Simulation summary

[r²SCAN] YxSr1−xSi (x = 0.233) (Cmcm), chemically disordered alloy: ΔE_mix = 61.6 meV/atom, interaction parameter Ω = 0.688 eV per shared site, mass density = 3.70 g/cm3, excess volume over the linear Vegard interpolation between end members = -0.7 %